Simulation summary

r2SCAN+rVV10 gives C13H9CoN5O5 in C2/c an elastic tensor component C46 of -8.9 GPa. DFT (r2SCAN) gives Ba4GeSb in C2/c a Fermi-level DOS projected onto Ba 5d orbitals (per eV per Ba atom) of 0.51, a Fermi-level DOS projected onto Ge 4s orbitals (per eV per Ge atom) of 0.010, a Fermi-level DOS projected onto Ge 4p orbitals (per eV per Ge atom) of 0.30, a Fermi-level DOS projected onto Sb 5s orbitals (per eV per Sb atom) of 0.017 and a Fermi-level DOS projected onto Sb 5p orbitals (per eV per Sb atom) of 0.072. r2SCAN+rVV10 predicts that C11H9Cl2N3O in P-1, triclinic has a m_e* (DOS) of 7.6 m_e, an effective density of states in the conduction band at 300 K of 5.3e+20 per cm³, an energy separation to the next conduction band of 0.47 eV, an effective mass (holes) of 8.1 m_e, a valence-band density-of-states effective mass of 12 m_e and a VB effective density of states at 300 K of 1.1e+21 per cm³. DFT (r2SCAN) gives Mg14ZnSb in Amm2, orthorhombic a density of states at the Fermi energy of 0.36 per eV per atom. r2SCAN+U predicts that Li2CeYF8 in I-4, tetragonal has an absolute difference between majority- and minority-spin VBM energies of 4.55 eV and a spin splitting between the conduction band edges of 0.87 eV. DFT (r2SCAN) gives LiCe2O2S2 in C2/m, monoclinic an electric field gradient V_zz at Li of -0.29 ×10²¹ V/m², a Li quadrupolar asymmetry parameter η_Q of 0.02, a size of the Li NMR quadrupolar coupling C_Q of 0.282 MHz, a frequency of the uppermost Li NQR line of 0.141 MHz, an electric field gradient V_zz at O of 0.53 ×10²¹ V/m² and an O quadrupolar asymmetry parameter η_Q of 0.15. r2SCAN+rVV10 predicts that CdInAlTeSe3 in P1, triclinic has a CBM effective mass of 0.19 m_e. DFT (r2SCAN) predicts that Sc2AuS in Cmcm, orthorhombic has a 3d orbital population per Sc atom (occupied states) of 1.9, a Sc 3d-band center vs. E_F (occupied states) of -2.79 eV, a 5d orbital population per Au atom (occupied states) of 9.5, an Au 5d-band center vs. E_F (occupied states) of -5.41 eV, a 3p orbital population per S atom (occupied states) of 4.8 and a S 3p-band center vs. E_F (occupied states) of -5.31 eV. DFT (r2SCAN) predicts that Sr3VN3 in Cmcm has a band-gap shift per unit pressure of -0.9 meV/GPa, a calculated dE_g/d ln V of 0.07 eV, a calculated a_V (lowest direct gap) of 1.27 eV and a bulk modulus of 76.9 GPa. r2SCAN+rVV10 gives Tl7Sb2 in Im-3m, cubic a 6s orbital population per Tl atom (occupied states) of 1.6, a Tl 6s-band center vs. E_F (occupied states) of -5.69 eV, a 6p orbital population per Tl atom (occupied states) of 1.4, a Tl 6p-band center vs. E_F (occupied states) of -3.91 eV, a 5s orbital population per Sb atom (occupied states) of 1.6 and a Sb 5s-band center vs. E_F (occupied states) of -8.68 eV. r2SCAN shifted to the HSE06 gap gives Cs2Cu2CrS4 in P42/mcm a n(E ⊥ c) at 589 nm of 2.38 and a refractive index for 589 nm light polarised parallel to the c-axis of 2.48. r2SCAN+U gives MgTaMoO6 in P4_2nm, tetragonal an effective mass of holes in the a–b plane of 11 m_e and an effective mass of holes in the c direction of 2.3 m_e.